* otherwise H-covered Si(001)-2×1, band of the umbrella of SiH3 bonded to Ge (2 modes per cell) at the reacting site after the step Si2H6(g) → SiH3* + SiH3* (at neighbouring atoms of two dimers in one row (bare Ge and bare Ge)), 2.4 nm² cell: r2SCAN+rVV10 (remark: not checked against measurements; this method's intensities are noisy on Si and Ge, and weak ones by twofold or more; the product may have lower forms) infrared intensity (per cell, field normal to the surface) 220 km/mol